r²SCAN gives the (111) CTB in CSi (F-43m) (a rotation twin, under 3% compressive strain along the plane's normal, counting the work against that constant stress, repeated every 34 Å) (remark: not checked against measurements; a shift away from the gap comes only from the repetition; not converged with the faults' spacing) a calculated bandgap narrowing of -0.062 eV, a valence band maximum relative to that of the perfect crystal of 0.003 eV and a conduction band offset relative to the perfect crystal (positive upward) of 0.065 eV.

TASK on r2SCAN geometries gives the (111) nanotwin three interplanar spacings thick in CdSe (F-43m) (both faces together, repeated every 53 Å) (remark: not checked against measurements; a shift away from the gap comes only from the repetition) a calculated bandgap narrowing of -0.005 eV, a valence band maximum relative to that of the perfect crystal of 0.005 eV and a conduction band offset relative to the perfect crystal (positive upward) of 0.010 eV.

HSE06 on r2SCAN geometries predicts that the (111) intrinsic stacking fault in AsB (F-43m) (under 2% tensile biaxial strain in the plane, repeated every 47 Å) (remark: not checked against measurements; a shift away from the gap comes only from the repetition) has a calculated bandgap narrowing of -0.027 eV, a valence band maximum relative to that of the perfect crystal of -0.014 eV and a conduction band offset relative to the perfect crystal (positive upward) of 0.012 eV.

HSE06 on r2SCAN geometries predicts that the intrinsic stacking fault on (111) in InSb (F-43m) (under 2% compressive biaxial strain in the plane, repeated every 54 Å) (remark: not checked against measurements; a shift away from the gap comes only from the repetition) has a calculated bandgap narrowing of 0.002 eV, a valence band maximum relative to that of the perfect crystal of 0.011 eV and a conduction band offset relative to the perfect crystal (positive upward) of 0.009 eV.

HSE06 on r2SCAN geometries predicts that the (111) CTB in Ge (Fd-3m) (under 3% compressive strain along the plane's normal, counting the work against that constant stress, repeated every 35 Å) (remark: not checked against measurements; a shift away from the gap comes only from the repetition) has a calculated bandgap narrowing of 0.052 eV, a valence band maximum relative to that of the perfect crystal of -0.004 eV and a conduction band offset relative to the perfect crystal (positive upward) of -0.056 eV.

HSE06 on r2SCAN geometries predicts that the (111) CTB in C (Fd-3m) (under 3% compressive strain along the plane's normal, counting the work against that constant stress, repeated every 36 Å) (remark: not checked against measurements; a shift away from the gap comes only from the repetition) has a calculated bandgap narrowing of -0.040 eV, a valence band maximum relative to that of the perfect crystal of -0.014 eV and a conduction band offset relative to the perfect crystal (positive upward) of 0.026 eV.

HSE06 on r2SCAN geometries gives the (111) CTB in AlSb (F-43m) (a rotation twin, under 2% tensile biaxial strain in the plane, repeated every 36 Å) (remark: not checked against measurements; a shift away from the gap comes only from the repetition) a calculated bandgap narrowing of 0.054 eV, a valence band maximum relative to that of the perfect crystal of -0.003 eV and a conduction band offset relative to the perfect crystal (positive upward) of -0.057 eV.

TASK on r2SCAN geometries predicts that the (111) nanotwin three interplanar spacings thick in CdS (F-43m) (both faces together, repeated every 51 Å) (remark: not checked against measurements; a shift away from the gap comes only from the repetition) has a calculated bandgap narrowing of -0.005 eV, a valence band maximum relative to that of the perfect crystal of 0.007 eV and a conduction band offset relative to the perfect crystal (positive upward) of 0.012 eV.

r²SCAN gives the (111) intrinsic stacking fault in CdTe (F-43m) (repeated every 53 Å) (remark: not checked against measurements; a shift away from the gap comes only from the repetition) a calculated bandgap narrowing of -0.004 eV, a valence band maximum relative to that of the perfect crystal of 0.003 eV and a conduction band offset relative to the perfect crystal (positive upward) of 0.007 eV.

HSE06 on r2SCAN geometries gives the extrinsic SF on (111) in SZn (F-43m) (repeated every 50 Å) (remark: a shift away from the gap comes only from the repetition) a calculated bandgap narrowing of -0.005 eV, a valence band maximum relative to that of the perfect crystal of 0.005 eV and a conduction band offset relative to the perfect crystal (positive upward) of 0.010 eV.

TASK on r2SCAN geometries predicts that the I1 stacking fault on (0001) in BeO (P63mc) (under 3% compressive strain along the plane's normal, counting the work against that constant stress, repeated every 49 Å) (remark: not checked against measurements) has a calculated bandgap narrowing of 0.043 eV, a valence band maximum relative to that of the perfect crystal of 0.013 eV and a conduction band offset relative to the perfect crystal (positive upward) of -0.030 eV.

TASK on r2SCAN geometries gives the coherent twin boundary through the anions on (111) in PbSe (Fm-3m) (repeated every 28 Å) (remark: not checked against measurements) a calculated bandgap narrowing of 0.084 eV, a valence band maximum relative to that of the perfect crystal of 0.028 eV and a conduction band offset relative to the perfect crystal (positive upward) of -0.056 eV.